{"compound": "tetragonal Mo2Co", "space_group": "#140", "method": "PET-OMat-S (machine-learned potential)", "polycrystalline shear modulus in the Voigt-Reuss-Hill approximation [GPa]": 92.62, "aggregate Young's modulus Y (VRH) [GPa]": 246.5, "elastic stiffness c11 [GPa]": 351.6, "elastic stiffness c12 [GPa]": 201.3, "elastic stiffness c13 [GPa]": 177.6, "elastic stiffness c33 [GPa]": 369.5}
{"compound": "In2Ga3AlN6", "space_group": "P3m1", "method": "GGA-PBEsol", "polycrystalline shear modulus in the Voigt-Reuss-Hill approximation [GPa]": 82.57, "aggregate Young's modulus Y (VRH) [GPa]": 212.5, "elastic stiffness c11 [GPa]": 279.3, "elastic stiffness c12 [GPa]": 110.7}
{"compound": "monoclinic ZnSnO3", "space_group": "#12", "method": "SevenNet-l3i5 (machine-learned potential)", "polycrystalline shear modulus in the Voigt-Reuss-Hill approximation [GPa]": 30.66, "aggregate Young's modulus Y (VRH) [GPa]": 80.58, "Poisson's ratio from the Hill-averaged bulk and shear moduli": 0.314, "longitudinal sound velocity v_l (polycrystalline) [km s⁻¹]": 4.580, "transverse elastic wave velocity in the polycrystal [km s⁻¹]": 2.384, "Debye temperature derived from elastic moduli [K]": 327.3}
{"compound": "trigonal SnGeTi2O8", "space_group": "#143", "method": "rigid-ion Morse (force field)", "polycrystalline shear modulus in the Voigt-Reuss-Hill approximation [GPa]": 15.73, "aggregate Young's modulus Y (VRH) [GPa]": 42.92, "maximum zone-centre phonon frequency ω_max of the modelled cell [1/cm]": 996.8, "Poisson's ratio from the Hill-averaged bulk and shear moduli": 0.364, "longitudinal sound velocity v_l (polycrystalline) [km s⁻¹]": 5.478, "transverse elastic wave velocity in the polycrystal [km s⁻¹]": 2.533}
{"compound": "monoclinic ordered Sn0.2Si0.4Ge0.4", "space_group": "#8", "method": "MACE-MPA-0 (machine-learned potential)", "polycrystalline shear modulus in the Voigt-Reuss-Hill approximation [GPa]": 30.08, "aggregate Young's modulus Y (VRH) [GPa]": 78.47, "maximum zone-centre phonon frequency ω_max of the modelled cell [1/cm]": 315.4, "mixing energy relative to SnGe4 and SnSi4 in the C2/m structure [meV/atom]": 20.90, "Poisson's ratio from the Hill-averaged bulk and shear moduli": 0.304, "estimated Vickers hardness (empirical correlation) [GPa]": 4.542}
{"compound": "tetragonal SrPb2Ti3O9", "space_group": "#99", "method": "GGA-PBE", "polycrystalline shear modulus in the Voigt-Reuss-Hill approximation [GPa]": 34.20, "aggregate Young's modulus Y (VRH) [GPa]": 86.11, "elastic stiffness c11 [GPa]": 208.5, "elastic stiffness c12 [GPa]": 89.95}
{"compound": "orthorhombic Ba3Zr2SnO9", "space_group": "#65", "method": "GGA-PBE", "polycrystalline shear modulus in the Voigt-Reuss-Hill approximation [GPa]": 89.78, "aggregate Young's modulus Y (VRH) [GPa]": 223.3, "Poisson's ratio from the Hill-averaged bulk and shear moduli": 0.243, "longitudinal sound velocity v_l (polycrystalline) [km s⁻¹]": 6.451, "transverse elastic wave velocity in the polycrystal [km s⁻¹]": 3.756, "Debye temperature derived from elastic moduli [K]": 504.0}
{"compound": "rock-salt CaSe", "space_group": "Fm-3m", "method": "r²SCAN", "polycrystalline shear modulus in the Voigt-Reuss-Hill approximation [GPa]": 36.83, "aggregate Young's modulus Y (VRH) [GPa]": 89.23, "elastic stiffness c11 [GPa]": 115.3, "elastic stiffness c12 [GPa]": 19.60, "elastic stiffness c44 [GPa]": 30.89, "Poisson's ratio from the Hill-averaged bulk and shear moduli": 0.211}
{"compound": "rhombohedral TiCrC2", "space_group": "#166", "method": "MACE-MPA-0 (machine-learned potential)", "polycrystalline shear modulus in the Voigt-Reuss-Hill approximation [GPa]": 167.7, "aggregate Young's modulus Y (VRH) [GPa]": 418.4, "elastic stiffness c11 [GPa]": 464.1, "elastic stiffness c12 [GPa]": 158.2, "elastic stiffness c13 [GPa]": 182.0, "elastic stiffness c33 [GPa]": 519.6}
{"compound": "Be3B2O6", "space_group": "P42/mnm", "method": "MACE-MPA-0 (machine-learned potential)", "polycrystalline shear modulus in the Voigt-Reuss-Hill approximation [GPa]": 108.4, "aggregate Young's modulus Y (VRH) [GPa]": 274.2, "maximum zone-centre phonon frequency ω_max of the modelled cell [1/cm]": 1188, "Poisson's ratio from the Hill-averaged bulk and shear moduli": 0.264, "longitudinal sound velocity v_l (polycrystalline) [km s⁻¹]": 10.44, "transverse elastic wave velocity in the polycrystal [km s⁻¹]": 5.906}
{"compound": "orthorhombic PdAuSn8", "space_group": "#21", "method": "PET-OMAD-S (machine-learned potential)", "polycrystalline shear modulus in the Voigt-Reuss-Hill approximation [GPa]": 12.31, "aggregate Young's modulus Y (VRH) [GPa]": 34.59}
{"compound": "tetragonal BaCdO2", "space_group": "#123", "method": "PBE+D3(BJ)", "polycrystalline shear modulus in the Voigt-Reuss-Hill approximation [GPa]": 41.11, "aggregate Young's modulus Y (VRH) [GPa]": 106.0, "mixing energy relative to BaO and CdO in the Fm-3m structure [meV/atom]": 203.8, "Poisson's ratio from the Hill-averaged bulk and shear moduli": 0.289, "longitudinal sound velocity v_l (polycrystalline) [km s⁻¹]": 4.637, "transverse elastic wave velocity in the polycrystal [km s⁻¹]": 2.524}
{"compound": "trigonal Nb2Mn", "space_group": "#164", "method": "SevenNet-0 (machine-learned potential)", "polycrystalline shear modulus in the Voigt-Reuss-Hill approximation [GPa]": 27.40, "aggregate Young's modulus Y (VRH) [GPa]": 77.51, "elastic stiffness c11 [GPa]": 173.6, "elastic stiffness c12 [GPa]": 124.8, "elastic stiffness c13 [GPa]": 137.7, "elastic stiffness c33 [GPa]": 239.7}
{"compound": "Ba4Si3GeO12", "space_group": "P1", "method": "MACE-MPA-0 (machine-learned potential)", "polycrystalline shear modulus in the Voigt-Reuss-Hill approximation [GPa]": 27.69, "aggregate Young's modulus Y (VRH) [GPa]": 70.57, "maximum zone-centre phonon frequency ω_max of the modelled cell [1/cm]": 972.3, "mixing energy relative to BaGeO3 and BaSiO3 in the P212121 structure [meV/atom]": 1.869, "Poisson's ratio from the Hill-averaged bulk and shear moduli": 0.274, "longitudinal sound velocity v_l (polycrystalline) [km s⁻¹]": 4.514}
{"compound": "monoclinic Bi2Sb2SeTe5", "space_group": "#6", "method": "PET-OMat-S+D3(BJ) (machine-learned potential)", "polycrystalline shear modulus in the Voigt-Reuss-Hill approximation [GPa]": 18.02, "aggregate Young's modulus Y (VRH) [GPa]": 46.53}
{"compound": "ScAlIn2O6", "space_group": "R3", "method": "MACE-MPA-0+D3(BJ) (machine-learned potential)", "polycrystalline shear modulus in the Voigt-Reuss-Hill approximation [GPa]": 83.60, "aggregate Young's modulus Y (VRH) [GPa]": 216.8, "elastic stiffness c11 [GPa]": 320.2, "elastic stiffness c12 [GPa]": 148.3, "elastic stiffness c13 [GPa]": 111.3, "elastic stiffness c33 [GPa]": 244.0}